Simulation summary

compound  symmetry  system  method  remark  result
TiSnTeS3  -  ultrathin sheet  HSE06  -  density of states N(E) averaged over approximately EF ± 0.2 eV 0.133 states/eV per atom
IrCo2Ni8  C2/m, no. 12  -2% uniaxial deformation along [010]  PBEsol  -  a 12.77 Å; cell length b 3.423 Å; cell length c 5.586 Å; density ρ 10.98 g/cm³; mean distance to the closest neighbouring atom 2.435 Å; shortest bond length from Ni to its first coordination sphere 2.425 Å
Sr2TiBiS6  R-3  -  r2SCAN  -  formation enthalpy -1.38 eV atom⁻¹
Ti8CoZn3  P4/mmm, no. 123  -  AM05  -  density of states N(E) averaged over approximately EF ± 0.4 eV 0.886 states/eV per atom; maximum site-projected spin moment 0.010 Bohr magnetons
ZrMoW  Imma, no. 74  -  PBEsol  -  mean atomic volume 18.0 Å³ per atom
Ge4SiC5  Cm  +0.5% uniaxial strain along [010]  r2SCAN  -  mean atomic volume 11.9 Å³ per atom
Co2PdFe4  I4mm, no. 107  (110)-plane biaxial strain: +1.6%  r2SCAN  -  net magnetic moment μ 2.20 Bohr magnetons per atom
MnIr3Ga4  Im-3m, no. 229  -  PBEsol  not the ground state  mean atomic volume 13.4 Å³ per atom